- CLiLu [P4/nmm, No. 129]: r2SCAN meta-GGA volume 12.7 Å³/atom
- GeH4 [Immm]: r²SCAN+D4 volume 10.1 Å³/atom
- CrLiSe2 [Pnnm, No. 58]: r2SCAN meta-GGA volume 17.7 Å³/atom
- B6CrSrTa [Imm2, No. 44]: r2SCAN meta-GGA volume 10.6 Å³/atom
- CoCuO4Sr2 [P4_2/mcm, No. 132]: r2SCAN meta-GGA volume 13.7 Å³/atom
- Fe2ScSn2 [Pbcm, No. 57]: DFT (PBE) volume 17.8 Å³/atom
- Ni7Ti2O11 [C2/m]: r²SCAN+U volume 9.9 Å³/atom
- As2SSeTe [P1, No. 1]: r²SCAN+D4 volume 31.2 Å³/atom